Calculated properties

When AlAgSe2 (#115) ((001) plane strained biaxially by +2.4%) is calculated with PBEsol+D3(BJ), the energy difference ΔE with respect to the unstrained lattice is 4.415 meV atom⁻¹ and the ⟨σ_∥⟩ (tension positive) is 1.288 GPa.

When Mg2AgInSe4 (I-42m) (+0.75% biaxial strain in the (100) plane) is calculated with r2SCAN, the energy difference ΔE with respect to the unstrained lattice is 0.402 meV atom⁻¹ and the ⟨σ_∥⟩ (tension positive) is 0.314 GPa.

We ran PBEsol on AlGa3Zn2O8 (#166) ((0001) plane strained biaxially by +3%) (remark: doubtful: two programs disagree under PBEsol) and found that its energy difference ΔE with respect to the unstrained lattice is 21.01 meV atom⁻¹.

We ran r2SCAN on Ga2Na2O2SSe (#6) (+2% (001) biaxial strain, out-of-plane dimension fixed) and found that its energy difference ΔE with respect to the unstrained lattice is 5.496 meV atom⁻¹ and its ⟨σ_∥⟩ (tension positive) is 2.212 GPa.

We ran r2SCAN on AlInSc2N4 (#10) (uniaxial [100] strain of +3.6%) and found that its energy difference ΔE with respect to the unstrained lattice is 13.17 meV atom⁻¹ and its stress along the uniaxial loading direction (positive for tension) is 10.32 GPa.

When TiSiC2 (#160) ((0001) plane strained biaxially by +2%) is calculated with r2SCAN, the energy difference ΔE with respect to the unstrained lattice is 11.76 meV atom⁻¹ and the ⟨σ_∥⟩ (tension positive) is 7.785 GPa.

When ε-InSe (#187) (uniaxial [11-20] strain of +1.5%) is calculated with r²SCAN+rVV10, the energy difference ΔE with respect to the unstrained lattice is 1.198 meV atom⁻¹ and the stress along the uniaxial loading direction (positive for tension) is 0.858 GPa.

When ordered Mg0.5Zn0.5O (#115) (uniaxial [001] strain of +1%) is calculated with BLYP, the energy difference ΔE with respect to the unstrained lattice is 0.299 meV atom⁻¹ and the stress along the uniaxial loading direction (positive for tension) is 0.753 GPa.

When GaIn3Te2SeS (#8) (+6.75% [001]/[010] shear strain) is calculated with r²SCAN+D3(BJ), the energy difference ΔE with respect to the unstrained lattice is 10.48 meV atom⁻¹ and the τ is 1.580 GPa.

When GaIn2AsPSb (#8) (+1.12% [100]/[010] shear strain) is calculated with PBEsol, the energy difference ΔE with respect to the unstrained lattice is 0.243 meV atom⁻¹ and the τ is 0.256 GPa.

When BC8 Si (uniaxial [111] strain of +1.2%) is calculated with LDA, the energy difference ΔE with respect to the unstrained lattice is 1.235 meV atom⁻¹ and the stress along the uniaxial loading direction (positive for tension) is 1.861 GPa.

We ran r²SCAN+D3(BJ)-ATM on Mg2CaH6 (#123) ((110) plane strained biaxially by +1.6%) and found that its energy difference ΔE with respect to the unstrained lattice is 2.027 meV atom⁻¹ and its ⟨σ_∥⟩ (tension positive) is 1.717 GPa.

When B2AsSb (#115) (uniaxial [001] strain of -2.25%) is calculated with PBEsol+D3, the energy difference ΔE with respect to the unstrained lattice is 4.828 meV atom⁻¹ and the stress along the uniaxial loading direction (positive for tension) is -4.327 GPa.

When RbAlPH (P63mc) (+1.5% biaxial strain in the (0001) plane) is calculated with PET-OMAD-S (machine-learned potential), the energy difference ΔE with respect to the unstrained lattice is 2.956 meV atom⁻¹ and the ⟨σ_∥⟩ (tension positive) is 1.450 GPa.

When β-Sn (I41/amd) (-3.6% uniaxial strain along [100], other dimensions held) is calculated with r2SCAN (remark: doubtful), the energy difference ΔE with respect to the unstrained lattice is 8.717 meV atom⁻¹.

We ran PET-OMAD-S+D3(BJ) (machine-learned potential) on ordered AlAs0.4Sb0.6 (#119) ((001) plane strained biaxially by -1%) and found that its energy difference ΔE with respect to the unstrained lattice is 1.353 meV atom⁻¹ and its ⟨σ_∥⟩ (tension positive) is -0.847 GPa.

When Al2In4P3Sb3 (#156) (uniaxial [11-20] strain of -1.6%) is calculated with r²SCAN+D3(BJ), the energy difference ΔE with respect to the unstrained lattice is 1.592 meV atom⁻¹ and the stress along the uniaxial loading direction (positive for tension) is -1.257 GPa.

We ran AM05 on cubic InN ((001) plane strained biaxially by +1.6%) and found that its energy difference ΔE with respect to the unstrained lattice is 3.190 meV atom⁻¹ and its ⟨σ_∥⟩ (tension positive) is 1.934 GPa.

When Rb2CsKAg4S4 (C2/m) (+2% biaxial strain in the (100) plane) is calculated with PBEsol, the energy difference ΔE with respect to the unstrained lattice is 7.235 meV atom⁻¹ and the ⟨σ_∥⟩ (tension positive) is 2.116 GPa.

We ran LDA on Al2GaAs3 (#156) ((11-20) plane strained biaxially by +1.6%) and found that its energy difference ΔE with respect to the unstrained lattice is 5.384 meV atom⁻¹ and its ⟨σ_∥⟩ (tension positive) is 2.427 GPa.

We ran rVV10 on TiS2 (#186) ((0001) plane strained biaxially by +2.4%) and found that its energy difference ΔE with respect to the unstrained lattice is 10.63 meV atom⁻¹ and its ⟨σ_∥⟩ (tension positive) is 3.501 GPa.

When MgRb2CsBr5 (#71) ((100) plane strained biaxially by -0.75%) is calculated with r²SCAN+D3(BJ), the energy difference ΔE with respect to the unstrained lattice is 0.527 meV atom⁻¹ and the ⟨σ_∥⟩ (tension positive) is -0.317 GPa.

When galena (PbS) (uniaxial [110] strain of +1.5%) is calculated with LDA, the energy difference ΔE with respect to the unstrained lattice is 1.132 meV atom⁻¹ and the stress along the uniaxial loading direction (positive for tension) is 0.988 GPa.

When B2NP (#156) ((11-20) plane strained biaxially by +3%) is calculated with PBEsol, the energy difference ΔE with respect to the unstrained lattice is 26.54 meV atom⁻¹ and the ⟨σ_∥⟩ (tension positive) is 15.20 GPa.